Q: What does r²SCAN give for Co2IrAl4 in P4/mmm?
A: The average volume per atom is 13.4 A^3/atom.

Q: What does r²SCAN give for Ba2HfReO6 in Fm-3m?
A: The average volume per atom is 13.9 A^3/atom.